First-principles data

LC-ωPBE-D3(BJ)/SMD//B3LYP-D4 predicts that the aqueous cleavage of the Ga-As bond of Ga(OH)2(H2O)-AsH2 (a cluster model of GaAs) by water (3 further explicit waters, in pure water, hydrolysis) (remark: this method missed its lab check; rough, as its top isn't a saddle; the metal has fewer neighbors than in many solids, so may react far more easily than its film; the metal may hold too few waters; ωB97M-V's barriers on metals are below measured ones) has a Gibbs energy barrier at 25 °C (largest rise from the reactants or any minimum reached first) of 89.6 kJ/mol and a log10 of the Eyring rate per bond in s⁻¹ (25 °C, in pure water) of -2.9. r2SCAN-D4/SMD//B3LYP-D4 gives the aqueous-phase oxidation of Ga(OH)2(H2O)-SbH2 (a model cluster for GaSb) with H2O2 at the Ga-Sb bond (1 M etchant, 3 extra explicit solvent waters, competing path to the lowest found, oxidation in multiple steps) (remark: this method missed its lab check; a closed shell was kept, though an open one is lower; the metal has fewer neighbors than in many solids, so may react far more easily than its film; the metal may hold too few waters; ωB97M-V's barriers on metals are below measured ones) a Gibbs energy barrier at 25 °C (largest rise from the reactants or any minimum reached first) of 50.6 kJ/mol.